Computed values

We ran r2SCAN on orthorhombic RbAgS in Cmcm and found that its electronic permittivity by r2SCAN is 4.15.